{"formula": "BaPtAuBiSb", "sg": "P21/m", "xc": "r2SCAN+SOC", "remark": "doubtful: it includes the strain energy of another functional's geometry", "heat of formation [eV per atom]": -0.72}
{"formula": "K2TlVSe4(100) surface", "sg": "I-42m", "case": "7.8 Å thick", "xc": "LDA", "ionisation energy [eV]": 5.71}